First-principles data

Cd4SSeTe2 (11-20) [R3m, No. 160], 6.6 Å thin film by r2SCAN → electron affinity 3.84 eV
SnCdTe2 [R-3m] by LDA → average DOS within approximately ±0.2 eV of the Fermi level 0.284 states/eV per atom, mean magnitude of the group velocity on the Fermi surface 6.899 10⁵ m/s
orthorhombic MgSiN2 [Pna21], (100) surface, 10.6 Å film by MACE-MPA-0 (machine-learned potential) → surface energy 2.03 J/m2
MoSSe [P-3m1, No. 164], 2D form, layer count 1 by MACE-MPA-0+D3(BJ) (machine-learned potential) → cleavage energy 0.48 J/m2
GaO4P (110) [C222_1, No. 20], 9.7 Å thin film by PBE → electron affinity 3.78 eV
CSi4Sn [P3m1, No. 156], biaxially strained by -1.6% in the ordered crystal's own (0001) plane by LDA → average DOS within approximately ±0.4 eV of the Fermi level 0.269 states/eV per atom
ScInSi2O7 [C2] by HSEsol → computed energy gap 5.36 eV
beta-O7Si2Y2 (110), 5.4 Å thin film by r2SCAN+rVV10 → surface energy 1.38 J/m2
AlGa2N2P [Cm, No. 8], Sn_P defect (site 1 of 2), 1-in-6 replacement by LDA (remark: doubtful) → net magnetic moment of the simulation cell (spin only) 0.323 Bohr magnetons, highest spin magnetic moment among all atomic sites 0.101 Bohr magnetons
HfGe2 [Cmcm], (001) surface, 3.8 Å film by r2SCAN (remark: doubtful) → work function Φ 4.49 eV
zinc-blende CdSe [F-43m], (110) surface, 11.0 Å film by optB88-vdW → electron affinity 4.79 eV [measured: CdSe (P63mc): electron affinity 4.95 eV (approximate value)]
Cs3O8Ta [I-42m, No. 121], F_O defect (site 1 of 2), 1-in-16 replacement by WC (remark: doubtful: it includes the strain energy of another functional's geometry) → ΔE_sub -2.43 eV
MgO3Zn2 (010) [Cmc2_1, No. 36], 17.0 Å thin film by PBE → surface energy 0.88 J/m2
NbPdSi (001) [Pnma, No. 62], 11.1 Å thin film by PBEsol → computed energy gap 0.00 eV
BaNb2O6Sr [P4/mmm, No. 123], neutral Va_Nb defect, 30-site supercell by PBE → average DOS within approximately ±0.4 eV of the Fermi level 0.148 states/eV per atom
Ag [Fm-3m], (111) surface, 9.6 Å film by PBEsol → average DOS within approximately ±0.2 eV of the Fermi level 0.312 states/eV per atom
covellite CuS [P6_3/mmc, No. 194] by PBEsol (remark: doubtful: it includes the strain energy of another functional's geometry) → heat of formation -0.22 eV/atom [measured: formation enthalpy -53.1 kJ/mol (covellite, 298.15 K)]
geikielite (MgO3Ti) [R-3, No. 148] by r2SCAN+rVV10 → computed minimum direct energy gap 4.080 eV [measured: band gap 3.7 eV (298 K)]
PtS2Se4Sn2 [Cm, No. 8] by PBE0@PBE → computed energy gap 1.28 eV
LiPSiZr [P4/nmm, No. 129] by LDA → elastic tensor component C33 155.0 GPa, elastic tensor component C44 98.92 GPa, Poisson's ratio (Voigt–Reuss–Hill average) 0.182, isotropic aggregate VP 7.342 km/s, aggregate shear-wave velocity VS 4.575 km/s, Debye characteristic temperature from elastic data 609.0 K
SeTe3Zn4 [Amm2, No. 38] by Stillinger-Weber (force field) → bulk elastic modulus 65 GPa
AlGaP2 [P1, No. 1], Sn_Ga defect (site 2 of 3), 1-in-6 replacement by PBE → a 3.932 Å, cell parameter along the b axis 6.413 Å, unit cell dimension c 10.35 Å, average nearest-neighbor distance at the 4-coordinate dopant site 2.576 Å, volumetric strain based on volume per atom 2.499 %
HgTe2Zn (11-20) [R3m, No. 160], 4.5 Å thin film by r2SCAN+rVV10 (remark: doubtful: it includes the strain energy of another functional's geometry) → surface energy 0.26 J/m2
BiI6Sb [P312, No. 149] by PBE+D3(BJ) → heat of formation -0.74 eV/atom